- 3C-silicon carbide, P_Si-O_C complex, 3C polytype, charge +1, C3v symmetry, atom: the defect's O, with 3 Si as neighbours: DFT (r2SCAN) highest local vibrational mode (LVM) frequency with only this atom allowed to move 514 cm⁻¹, Einstein wavenumber along the intermediate principal axis (all other atoms fixed) 504 cm⁻¹, lowest principal Einstein frequency of the atom with the rest of the lattice held fixed 445 cm⁻¹